Simulation summary

PBEsol run on AlB2-type TiB2 in P6/mmm finished: constant-volume pressure rise per kelvin at 300 K from DFT-PBEsol = 3.70 MPa/K
r2SCAN run on RbAlO2 in I-42d finished: ρ = 3.88 g cm⁻³, E_hull (compound itself excluded from the hull) = -160 meV atom⁻¹, cohesive energy Ec = 5.29 eV per atom
r2SCAN run on chalcopyrite CdSiAs₂ in I-42d, tetragonal finished: ρ = 5.04 g cm⁻³, E_hull (compound itself excluded from the hull) = -48 meV atom⁻¹, cohesive energy Ec = 3.07 eV per atom; vs experimental value: density 5.12 g/cm³ (chalcopyrite, from lattice constants)
PBEsol with the coupling to phonons run on rhombohedral La₂N in R-3m, rhombohedral finished: Sommerfeld coefficient = 11.39 mJ/(mol K²)
r2SCAN+rVV10 run on hexagonal Na₅Hg₃ in P6₃/mcm, hexagonal finished: formation enthalpy = -0.19 eV per atom
HSE06 run on rhombohedral Na₂AgSb in R3m, rhombohedral finished: calculated smallest direct gap = 0.27 eV
PBEsol run on L12 MgAg₃ in Pm-3m, cubic finished: electron-phonon resistivity at 300 K along the direction of highest conductivity = 2.96 micro-ohm cm, maximum-to-minimum directional resistivity ratio = 1.00, 300 K nanowire resistivity for a square cross section 8 nm on a side = 12.6 micro-ohm cm
r2SCAN+rVV10 run on hexagonal CdIBr in P6₃mc, hexagonal finished: calculated smallest direct gap = 2.67 eV